[RPBE on rescaled r2SCAN geometries] tungsten carbide (P-6m2), freestanding 1.28 nm (0001) film, ordered array of 6.8 fluorine adatoms per nm² on the upper face of 9 atomic layers ending in tungsten on both sides (remark: this method missed its lab check on elements' work functions): work function (mean of the top and bottom faces) = 4.39 eV
[DFT-r2SCAN] purple plague (Fm-3m), free-standing [110] NW (diameter 0.47 nm), 4-atom Al3Au repeat unit (remark: this method missed its lab check on elements' work functions; partly reconstructed from the ideal cut): work function = 4.33 eV
[rev-vdW-DF2] N adlayer on θ-CuAl2(101) (Al/Cu termination), cell cross-section 1.41 nm^2 (remark: the surface itself rearranges; may be far too high, as forms that rebuild the surface were set aside): work function (10.7 per nm²) = 4.16 eV, mean Bader charge per adsorbate (10.7 per nm²) = -2.18 e, work function (11.4 per nm²) = 4.50 eV, mean Bader charge per adsorbate (11.4 per nm²) = -2.14 e, work function (12.1 per nm²) = 4.52 eV, mean Bader charge per adsorbate (12.1 per nm²) = -2.15 e
[DFT-r2SCAN] TiAl (P4/mmm), free-standing 1.27 nm diameter [001] nanowire, indices of the four-atom cell, 32 atoms per repeat, as Al16Ti16 (remark: this method missed its lab check on elements' work functions; magnetic here, unlike the bulk, perhaps spuriously): work function = 3.77 eV
[RPBE//r2SCAN+rVV10] Rh(100) slab, initially bare, with Cl surface coverage of 0.9 atoms per square nanometre, 1.15 nm^2 surface supercell (remark: r2SCAN+rVV10 missed its lab check on level shifts): work function = 4.88 eV, change in work function from the unmodified surface = -0.04 eV
[rev-vdW-DF2//r2SCAN+rVV10] Cl-adsorbed ZrN(100) (θ = 1.2 Cl/nm², initially adsorbate-free surface), 0.84 nm^2 surface supercell: work function = 3.82 eV, change in work function from the unmodified surface = 1.09 eV
[DFT-r2SCAN] Cu3Al (Pmmn), freestanding 1.34 nm (001) film, a shorter than b, 12 atomic layers, Al/Cu-terminated on both faces, cut 0.77 Å above the next Cu layer (remark: this method missed its lab check on elements' work functions): work function = 4.47 eV
[RPBE on rescaled r2SCAN geometries] dinickel silicide (Pnma), freestanding 1.75 nm (001) film, 30-atomic-layer slab, Ni-terminated on both sides, unrelaxed spacing of 0.64 Å to the subsurface Si layer (remark: this method missed its lab check on elements' work functions): work function = 4.52 eV
[r2SCAN+rVV10] NiSi(010) (Pnma, b < a and b < c) with 7.1 S atoms per nm² adsorbed on the clean surface, 1.13 nm^2 surface supercell (remark: a rebuilt layer, which a real surface needn't reach; the starting surface has a lower form): work function = 5.09 eV, change in work function from the unmodified surface = 0.31 eV
[PBEsol on rescaled r2SCAN geometries] Al3Ti (I4/mmm), free-standing 1.13 nm thick (101) film, D022 structure, 13 atomic layers, both faces Al-terminated and cut 0.87 Å above the next Al layer (remark: this method missed its lab check on elements' work functions): work function = 4.06 eV
[PBEsol on rescaled r2SCAN geometries] triniobium aluminide (Pm-3n), freestanding 1.76 nm (100) film, 13-layer slab, Al/Nb-terminated on both sides (remark: this method missed its lab check on elements' work functions): work function = 4.28 eV
[RPBE on rescaled r2SCAN geometries] zirconium disilicide (Cmcm), free-standing [001] NW (diameter 0.93 nm), 15-atom Zr5Si10 repeat unit (remark: this method missed its lab check on elements' work functions; partly reconstructed from the ideal cut): work function = 3.89 eV
[rev-vdW-DF2] acac-covered RuAl(110) with Al/Ru termination, 1.77 nm² cell, acac: acetylacetonate: work function (2.3 per nm²) = 3.83 eV, mean Bader charge per adsorbate (2.3 per nm²) = -1.73 e, work function (2.8 per nm²) = 3.69 eV, mean Bader charge per adsorbate (2.8 per nm²) = -1.66 e, work function (3.4 per nm²) = 4.16 eV, mean Bader charge per adsorbate (3.4 per nm²) = -1.51 e
[DFT-PBEsol] Co (Fm-3m), free-standing 0.87 nm diameter [110] nanowire, 14 atoms per repeat (remark: this method missed its lab check on elements' work functions): work function = 4.59 eV
[RPBE on rescaled r2SCAN geometries] ScAl (Pm-3m), free-standing [110] NW (diameter 1.01 nm), 20-atom Al10Sc10 repeat unit (remark: this method missed its lab check on elements' work functions): work function = 3.42 eV
[rev-vdW-DF2//r2SCAN+rVV10] H-adsorbed cubic TaN(100) (θ = 2.6 H/nm², initially adsorbate-free surface), 0.77 nm^2 surface supercell (remark: r2SCAN+rVV10's magnetism here may be an artefact; the starting surface has a lower form): work function = 4.36 eV, change in work function from the unmodified surface = 0.84 eV
[rev-vdW-DF2] adlayer of MoCp on Si-terminated Mo5Si3(110), cell cross-section 1.68 nm^2 (remark: at best metastable in rev-vdW-DF2; a forced packing, past saturation): work function (5.4 per nm²) = 4.02 eV, mean Bader charge per adsorbate (5.4 per nm²) = 0.08 e
[RPBE//r2SCAN+rVV10] reconstructed clean C54-TiSi2(001) after adsorption of 15.3 S per nm², 1.57 nm^2 surface supercell (remark: a rebuilt layer, which a real surface needn't reach): work function = 4.84 eV, change in work function from the unmodified surface = 0.54 eV
[rev-vdW-DF2//r2SCAN+rVV10] CoSi2(111) with an Si-Co-Si surface trilayer, originally bare, with an adsorbed N density of 0.9 atoms nm⁻², 1.10 nm^2 surface supercell (remark: a rebuilt layer, which a real surface needn't reach; r2SCAN+rVV10's magnetism here may be an artefact): work function = 5.03 eV, change in work function from the unmodified surface = -0.27 eV
[RPBE//r2SCAN+rVV10] Al(100) slab, initially bare, with S surface coverage of 12.6 atoms per square nanometre, 1.27 nm^2 surface supercell (remark: a rebuilt layer, which a real surface needn't reach; r2SCAN+rVV10 missed its lab check on level shifts): work function = 5.01 eV, change in work function from the unmodified surface = 0.77 eV
[DFT-r2SCAN] platinum dialuminide (Fm-3m), freestanding 1.67 nm (100) film, 11-layer slab, Al-terminated on both sides (remark: this method missed its lab check on elements' work functions): work function = 3.95 eV
[r2SCAN+rVV10] initially bare Au(100), after adsorbing 3.0 I per nm², 1.34 nm² cell (remark: this method missed its lab check on level shifts): work function = 5.15 eV, change in work function from the unmodified surface = 0.03 eV
[r2SCAN+rVV10] Mo(211) slab, initially bare, with S surface coverage of 6.2 atoms per square nanometre, 0.97 nm^2 surface supercell (remark: r2SCAN+rVV10's magnetism here may be an artefact; this method missed its lab check on level shifts): work function = 4.74 eV, change in work function from the unmodified surface = 0.54 eV
[RPBE on rescaled r2SCAN geometries] cobalt monosilicide (P213), freestanding 0.76 nm (111) film, 12 atomic layers, inequivalent faces, top face Co-terminated and cut 0.71 Å above the next Si layer, with an ordered F overlayer of 3 atoms/nm² on the top face (remark: this method missed its lab check on elements' work functions): work function (mean of the top and bottom faces) = 5.07 eV
[RPBE on rescaled r2SCAN geometries] Cu (Fm-3m), free-standing 1.14 nm thick (110) film, 9 atomic layers, with 5.5 Cl atoms/nm² adsorbed in an ordered layer on the top face (remark: this method missed its lab check on elements' work functions): work function (mean of the top and bottom faces) = 5.03 eV
[RPBE on rescaled r2SCAN geometries] Ni2Al3 (P-3m1), freestanding 0.8 nm (11-20) film, 4-layer slab (remark: this method missed its lab check on elements' work functions): work function = 4.54 eV
[PBEsol on rescaled r2SCAN geometries] tungsten (Im-3m), freestanding 1.12 nm (110) film, slab of 5 atomic layers, ordered H adlayer (7 atoms/nm²) on the top surface (remark: this method missed its lab check on elements' work functions): work function (mean of the top and bottom faces) = 4.77 eV